Computed values

Crystal	Case	Functional	Remark	log10 of the net rate per site in s⁻¹ at 150 °C, for this reaction in the absence of competing ones	log10 of the net rate per site in s⁻¹ at 250 °C, for this reaction in the absence of competing ones	log10 of the net rate per site in s⁻¹ at 350 °C, for this reaction in the absence of competing ones
amorphous SiO₂ surface with an OH density of 4.1 nm⁻²	reaction O-H* + HfCp2Cl2 → O-Hf(C5H5)2Cl* + HCl (HfCp2Cl2 = dichlorobis(cyclopentadienyl)hafnium) at a full inhibitor layer of acetic acid (bound by AcOH + OH* → C2H3O2* + H2O; 3.4 per nm²), less one molecule per cell,, A = 1.45 nm², P = 10 Pa	transition-state theory on r²SCAN+rVV10	not checked against measurements; an unconfirmed saddle; one patch of a glass that a learned potential made; the separated products may be too high; the slab has a lower form; with estimated vibrations	-3.0	-2.9	-2.8